Calculated properties

* orthorhombic ordered Al₀.₅Ga₀.₅As₀.₅P₀.₅ (Pmm2), -2.4% isotropic strain within the (010) plane: PBE+D3(BJ) hole mass (harmonic mean over directions) 0.236 m_e
* KLuS2 (R-3m): rSCAN hole mass (harmonic mean over directions) 0.526 m_e
* γ-WO₃, +1.2% [010]/[100] shear strain: DFT (PBEsol) (remark: doubtful: the cells may differ in a second way, such as a distortion that only some of them made, so their differences needn't come from the stated change) hole mass (harmonic mean over directions) 1.931 m_e, energy relative to the unstrained cell 1.633 meV/atom, shear stress 0.897 GPa
* monoclinic ordered Zn₀.₅Cd₀.₅In₂Se₄ (C2), uniaxial [001] strain of +0.5%: DFT-LDA hole mass (harmonic mean over directions) 0.250 m_e
* cubic Ba₂AlNbO₆ (Fm-3m): r²SCAN+rVV10 (remark: doubtful) hole mass (harmonic mean over directions) 1.226 m_e
* orthorhombic Pb₂ZrSnO₆ (Amm2), -3% biaxial (100) strain at constant perpendicular cell length: DFT (PBEsol) hole mass (harmonic mean over directions) 0.606 m_e, energy relative to the unstrained cell 29.41 meV/atom, mean in-plane stress, positive in tension -11.65 GPa
* rhombohedral Ca₂SrP₂O₈ (R-3m): DFT (r2SCAN) hole mass (harmonic mean over directions) 1.957 m_e
* Sc2GaAlS6 (Cm): DFT (r2SCAN) hole mass (harmonic mean over directions) 1.323 m_e
* anatase HfO₂: vdW-DF (remark: doubtful) hole mass (harmonic mean over directions) 1.883 m_e
* trigonal ordered In₀.₅Sc₀.₅N (P3m1), +2% biaxial (0001) strain at constant perpendicular cell length: DFT (PBE) (remark: doubtful) hole mass (harmonic mean over directions) 1.427 m_e
* tetragonal ordered K₀.₅Li₀.₅HS (P-4m2), pressure: 8 GPa: DFT (PBEsol) hole mass (harmonic mean over directions) 1.681 m_e
* monoclinic Pb₄ZnS₄Se (Cm): DFT (PBE) hole mass (harmonic mean over directions) 1.538 m_e